DFT results

crystal & symmetry & system & experiment & theory & remark & formation energy [eV atom⁻¹] \\
\hline
Y4P2Te3 & P-6m2 & - & - & MACE-MPA-0 (machine-learned potential) & - & -0.9 \\
InPbTe & R-3m, #166 & - & - & LDA & - & -0.1 \\
TaNbN2 & Fdd2 & - & - & MACE-MPA-0 (machine-learned potential) & - & -1.1 \\
SnZnO$_2$ & P4/nmm, #129 & - & - & LDA & - & -1.3 \\
YScIn$_2$N$_4$ & P2/m, #10 & - & - & PET-OMat-S (machine-learned potential) & - & -0.8 \\
Cs$_2$O (caesium oxide) & Pnnm, #58 & - & Cs2O (R-3m): formation enthalpy = -82.7 kcal/mol (298 K) & PBEsol & - & -1.0 \\
TiSnSi$_2$O$_8$ & P3, #143 & P3 site ordering, fraction of unlike pairs = 50% & - & r2SCAN & doubtful: it includes the strain energy of another functional's geometry & -2.7 \\
Mo$_2$TiCrN$_4$ & P2/m, #10 & - & - & PET-OMat-S (machine-learned potential) & - & -0.7 \\
Sr$_2$TiZrO$_6$ & P4mm, #99 & - & - & MACE-MPA-0 (machine-learned potential) & - & -3.3 \\
wurtzite BeSe & P63mc & - & - & PBE & - & -0.8 \\
Mn$_3$Co$_6$Zn$_2$Sb & P-3m1, #164 & - & - & PET-OMat-S (machine-learned potential) & - & -0.1 \\
VMo$_4$Si$_{10}$ & I4/mmm, #139 & - & - & vdW-DF-cx & doubtful: it includes the strain energy of another functional's geometry & -0.5 \\
MnFe$_2$Pt$_2$Co$_7$ & Pmm2, #25 & - & - & PET-OMat-S (machine-learned potential) & - & -0.1 \\
Ca$_2$TiRuO$_6$ & I4/m, #87 & - & - & r2SCAN & - & -2.7 \\
Lu4Sb3P & Pm-3m & - & - & PBE & - & -1.1 \\
Hg$_2$SeTe & Amm2, #38 & - & - & PBEsol & doubtful: it includes the strain energy of another functional's geometry & -0.1 \\